{"formula": "monoclinic CsYAl8", "sg": "C2/m", "xc": "DFT-LDA", "density [g/cm³]": 3.416, "mean distance to the nearest neighbour [Å]": 2.734, "lattice constant a [Å]": 11.99, "lattice constant b [Å]": 4.410, "lattice constant c [Å]": 8.619, "β of the conventional cell [°]": 111.0}
{"formula": "gray tin (tin)", "case": "-0.8% uniaxial strain along [001]", "measured": "unstrained Sn (grey, diamond, Fd-3m): density 5.75 g/cm³ (298 K)", "xc": "DFT (PBE)", "density [g/cm³]": 5.361, "mean distance to the nearest neighbour [Å]": 2.880, "shortest distance from Sn to its first shell of neighbours [Å]": 2.880, "longest distance from Sn to its first shell of neighbours [Å]": 2.880, "mean transverse strain [%]": 0.272}
{"formula": "NbMoSeSTe2", "sg": "P3m1", "xc": "rev-vdW-DF2", "density [g/cm³]": 6.780, "mean distance to the nearest neighbour [Å]": 2.602, "lattice constant a [Å]": 3.453, "lattice constant c [Å]": 13.16, "mean distance from the Nb site to its 6 nearest neighbours [Å]": 2.689}
{"formula": "hexagonal K3Br2I", "sg": "P-6m2", "xc": "DFT (PBEsol)", "density [g/cm³]": 2.951, "mean distance to the nearest neighbour [Å]": 3.336, "lattice constant a [Å]": 4.599, "lattice constant c [Å]": 12.41, "mean distance from the K site to its 6 nearest neighbours [Å]": 3.367}
{"formula": "orthorhombic NbRe", "sg": "Cmmm", "measured": "Nb0.5Re0.5 (alloy, σ, P42/mnm): density 14.4 g/cm³", "xc": "DFT (PBE)", "density [g/cm³]": 14.23, "mean distance to the nearest neighbour [Å]": 2.762, "lattice constant a [Å]": 3.187, "lattice constant b [Å]": 4.531, "lattice constant c [Å]": 4.511, "mean distance from the Re site to its 8 nearest neighbours [Å]": 2.766}
{"formula": "tetragonal YIn2AlN4", "sg": "I-4m2", "xc": "DFT (r2SCAN)", "density [g/cm³]": 6.796, "mean distance to the nearest neighbour [Å]": 2.165, "lattice constant a [Å]": 4.646, "lattice constant c [Å]": 9.090, "mean distance from the In site to its 6 nearest neighbours [Å]": 2.346}
{"formula": "AuSbSeTe", "sg": "P3m1", "xc": "DFT (PBE)", "density [g/cm³]": 8.281, "mean distance to the nearest neighbour [Å]": 2.919, "lattice constant a [Å]": 4.168, "lattice constant c [Å]": 7.000, "mean distance from the Au site to its 8 nearest neighbours [Å]": 3.059}
{"formula": "cubic HfZr2Al", "sg": "Fm-3m", "xc": "DFT (PBE)", "density [g/cm³]": 7.716, "mean distance to the nearest neighbour [Å]": 3.004, "lattice constant a [Å]": 6.938, "mean distance from the Al site to its 8 nearest neighbours [Å]": 3.004}
{"formula": "Ag3Sn", "sg": "P-6m2", "measured": "Ag3Sn (Cu3Ti type (oP8), Pmmn): density 9.93 g/cm³", "xc": "DFT-LDA", "density [g/cm³]": 10.23, "mean distance to the nearest neighbour [Å]": 2.842, "lattice constant a [Å]": 2.993, "lattice constant c [Å]": 9.252, "mean distance from the Ag site to its 12 nearest neighbours [Å]": 2.925}
{"formula": "monoclinic Ta4Ru2N3", "sg": "C2/m", "xc": "DFT (PBEsol)", "density [g/cm³]": 14.30, "mean distance to the nearest neighbour [Å]": 2.098, "lattice constant a [Å]": 5.149, "lattice constant b [Å]": 9.099, "lattice constant c [Å]": 4.800, "β of the conventional cell [°]": 90.40}
{"formula": "ZrTi2VO8", "sg": "Cm", "xc": "DFT (r2SCAN)", "density [g/cm³]": 4.026, "mean distance to the nearest neighbour [Å]": 1.863, "lattice constant a [Å]": 12.48, "lattice constant b [Å]": 3.803, "lattice constant c [Å]": 6.652, "β of the conventional cell [°]": 107.0}
{"formula": "hexagonal Mn3TlTe3", "sg": "P6_3/m", "xc": "DFT (PBEsol)", "density [g/cm³]": 8.160, "mean distance to the nearest neighbour [Å]": 2.630, "lattice constant a [Å]": 9.211, "lattice constant c [Å]": 4.165, "mean distance from the Mn site to its 10 nearest neighbours [Å]": 2.531}
{"formula": "tetragonal RuPdSn8", "sg": "I-4c2", "xc": "DFT (PBEsol)", "density [g/cm³]": 8.382, "mean distance to the nearest neighbour [Å]": 2.747, "lattice constant a [Å]": 6.315, "lattice constant c [Å]": 22.99, "mean distance from the Pd site to its 8 nearest neighbours [Å]": 2.767}
{"formula": "TaSi", "sg": "Pnma", "xc": "DFT (r2SCAN)", "density [g/cm³]": 11.43, "mean distance to the nearest neighbour [Å]": 2.496, "lattice constant a [Å]": 6.408, "lattice constant b [Å]": 3.825, "lattice constant c [Å]": 4.954, "mean distance from the Ta site to its 7 nearest neighbours [Å]": 2.638}
{"formula": "orthorhombic HfSi2O6", "sg": "C222", "xc": "DFT (PBEsol)", "density [g/cm³]": 3.586, "mean distance to the nearest neighbour [Å]": 1.657, "lattice constant a [Å]": 5.188, "lattice constant b [Å]": 9.853, "lattice constant c [Å]": 5.990, "mean distance from the Hf site to its 4 nearest neighbours [Å]": 1.935}
{"formula": "triclinic KBH8O7", "sg": "P-1", "xc": "PBE+D3(BJ)", "density [g/cm³]": 1.762, "mean distance to the nearest neighbour [Å]": 1.169, "lattice constant a [Å]": 6.897, "lattice constant b [Å]": 7.194, "lattice constant c [Å]": 7.557, "mean distance from the K site to its first shell of neighbours [Å]": 2.786}
{"formula": "tetragonal SiPb", "sg": "I-4m2", "xc": "DFT (PBE)", "density [g/cm³]": 7.908, "mean distance to the nearest neighbour [Å]": 2.896, "lattice constant a [Å]": 5.567, "lattice constant c [Å]": 3.188, "mean distance from the Pb site to its 6 nearest neighbours [Å]": 2.993}
{"formula": "rhombohedral InGaO3", "sg": "R3c", "xc": "DFT-LDA", "density [g/cm³]": 7.186, "mean distance to the nearest neighbour [Å]": 1.964, "lattice constant a [Å]": 5.221, "lattice constant c [Å]": 13.66, "mean distance from the In site to its 6 nearest neighbours [Å]": 2.167}
{"formula": "monoclinic Mg4HfZrO8", "sg": "C2/m", "xc": "DFT (r2SCAN)", "density [g/cm³]": 4.989, "mean distance to the nearest neighbour [Å]": 2.034, "lattice constant a [Å]": 10.70, "lattice constant b [Å]": 6.049, "lattice constant c [Å]": 6.294, "β of the conventional cell [°]": 126.0}
{"formula": "orthorhombic In3AlP2As2", "sg": "Fmm2", "case": "Amm2 order with 50% unlike pairs", "xc": "DFT (r2SCAN)", "density [g/cm³]": 4.739, "mean distance to the nearest neighbour [Å]": 2.473, "lattice constant a [Å]": 8.318, "lattice constant b [Å]": 8.351, "lattice constant c [Å]": 11.77}
{"formula": "cubic ytterbium titanate", "sg": "Fd-3m", "case": "+3% biaxial strain in the (001) plane", "measured": "unstrained Yb2Ti2O7 (Fd-3m): density 7310 kg/m³", "xc": "DFT (PBEsol)", "density [g/cm³]": 7.192, "mean distance to the nearest neighbour [Å]": 2.024, "shortest distance from Ti to its first shell of neighbours [Å]": 1.960, "longest distance from Ti to its first shell of neighbours [Å]": 1.979, "strain normal to the (001) plane [%]": -1.945}
{"formula": "Hf4Al3C6", "sg": "P63/mmc", "xc": "DFT (PBEsol)", "density [g/cm³]": 9.384, "mean distance to the nearest neighbour [Å]": 2.142, "lattice constant a [Å]": 3.300, "lattice constant c [Å]": 32.53, "mean distance from the Hf site to its 6 nearest neighbours [Å]": 2.337}
{"formula": "In2NiF4", "sg": "I4/mmm", "xc": "DFT (r2SCAN)", "remark": "not the ground state", "density [g/cm³]": 5.222, "mean distance to the nearest neighbour [Å]": 2.228, "lattice constant a [Å]": 4.002, "lattice constant c [Å]": 14.46, "mean distance from the Ni site to its 6 nearest neighbours [Å]": 1.992}
{"formula": "α-titanium", "measured": "density 4.5 g/cm³ (298 K), a = 2.95, c = 4.688 Å (A3 (hcp))", "xc": "DFT (PBE)", "density [g/cm³]": 4.568, "mean distance to the nearest neighbour [Å]": 2.880, "lattice constant a [Å]": 2.938, "lattice constant c [Å]": 4.654, "shortest distance from Ti to another atom [Å]": 2.880}